DFT results

## (110) cubic Y₆Al₂BC surface (space group #225)
r2SCAN results
γ_surf: 1.31 J/m²

## (112̄3) rhombohedral ordered In₁.₅Ga₀.₅O₃ surface (space group #148)
r2SCAN results
γ_surf: 1.29 J/m²

## (210) cubic Ni₃GaB surface (space group #221), nonmagnetic calculation
r2SCAN results
remark: perhaps lowered by a distortion
γ_surf: 1.59 J/m²

## (0001) trigonal LuYCo₄ surface (space group #164)
r2SCAN results
γ_surf: 1.42 J/m²